Computed values

rev-vdW-DF2 gives CuPb3O4 (Fmm2) (on the lattice of CuSn3O4) a hole mass (harmonic mean over directions) of 2.262 m_e and a largest spin moment on one atom of 0.385 μB.
GGA-PBEsol gives GaAlAs2 (P3m1) a hole mass (harmonic mean over directions) of 0.172 m_e.